According to HSE06 on r2SCAN geometries, a Ga atom (bonded to 5 O at 1.86 to 2.01 Å) in a-InGaO (In:Ga = 1:1) (defect-free, quenched sample 2) (remark: such values missed their lab check; a learned potential made the glass) has a nuclear quadrupole coupling constant C_Q of ⁷¹Ga of 9.4 MHz.
According to DFT (r2SCAN), a Ga atom (bonded to 6 O; 3.53 Å from the defect) at an O vacancy holding one H (charge -1; as H on metal; the missing O was bonded to 2 In and 2 Zn; nearest metals Zn at 1.7 Å, Zn at 1.9 Å, In at 2.7 Å, In at 2.7 Å and Ga at 3.2 Å) in non-crystalline InGaZnO4 formed by cooling at 270 kelvin per picosecond (remark: such values missed their lab check; a learned potential made the glass; metals trap two of the electrons, and in HSE06 such forms are almost never as stable as charge +1; includes a lasting rearrangement of the glass; the sign means little, as η is near 1) has a nuclear quadrupole coupling constant C_Q of ⁷¹Ga of 4.2 MHz and an EFG asymmetry parameter η of 0.95.